DFT results

Crystal; Case; Functional; Remark; Interatomic potential energy U(r) at r = 0.6 Å [eV]; Interatomic potential energy U(r) at r = 0.7 Å [eV]; Interatomic potential energy U(r) at r = 0.8 Å [eV]; Interatomic potential energy U(r) at r = 0.9 Å [eV]; Interatomic potential energy U(r) at r = 1 Å [eV]; Interatomic potential energy U(r) at r = 1.1 Å [eV]
isolated neutral Cu–As atom pair; lowest potential curve found, separated-atom asymptote set to zero; scalar-relativistic ωB97M-V; not checked against measurements; 834.9; 482.3; 286.7; 167.5; 98.87; 59.77